{"formula": "NbMoNi2Al4", "sg": "P-4m2", "case": "neutral molybdenum vacancy, 32-atom cell", "xc": "vdW-DF2", "electronic density of states near the Fermi level (within about 0.4 eV) [states/eV per atom]": 0.816}